First-principles data

[HSE06] Li2YScSe4 in P2/m: calculated Eg = 2.20 eV
[r2SCAN] Ga₂O₃ in R-3: formation enthalpy = -2.00 eV atom⁻¹ [experiment: Ga2O3 (β, C2/m): formation enthalpy = -260.3 kcal/mol (298 K)]